Computed values

Formula	Symmetry	Case	Functional	Remark	Result
B-ditantalum pentoxide	-	beryllium on the tantalum site (Be_Ta)	DFT-r2SCAN	this charge state isn't settled	nearest-neighbour distance dNN of Be (neighbour: O), charge 0 1.57 Å; Be dopant offset from the lattice site at q = 0 0.89 Å; nearest-neighbour distance dNN of Be (neighbour: O), charge -3 1.53 Å; Be dopant offset from the lattice site at q = -3 0.91 Å
alpha-quartz SiO2	P3221	Be on Si's site	DFT-r2SCAN	-	nearest-neighbour distance dNN of Be (neighbour: O), charge -1 1.56 Å; Be dopant offset from the lattice site at q = -1 0.16 Å; nearest-neighbour distance dNN of Be (neighbour: O), charge -2 1.61 Å; Be dopant offset from the lattice site at q = -2 0.07 Å
lead(II) zirconate	Pbam	beryllium on the lead site (Be_Pb), at the 4g position with 4 O nearest neighbors at 2.50 Å on average	DFT-HSE06	this charge state isn't settled	nearest-neighbour distance dNN of Be (neighbour: O), charge +2 1.53 Å; Be dopant offset from the lattice site at q = +2 1.82 Å; nearest-neighbour distance dNN of Be (neighbour: O), charge 0 1.55 Å; Be dopant offset from the lattice site at q = 0 1.36 Å; nearest-neighbour distance dNN of Be (neighbour: O), charge -2 1.55 Å; Be dopant offset from the lattice site at q = -2 1.54 Å
IGZO	R3m	beryllium on the gallium site (Be_Ga)	DFT-r2SCAN	-	nearest-neighbour distance dNN of Be (neighbour: O), charge +1 1.62 Å; Be dopant offset from the lattice site at q = +1 0.39 Å; nearest-neighbour distance dNN of Be (neighbour: O), charge 0 1.61 Å; Be dopant offset from the lattice site at q = 0 0.42 Å; nearest-neighbour distance dNN of Be (neighbour: O), charge -1 1.62 Å; Be dopant offset from the lattice site at q = -1 0.39 Å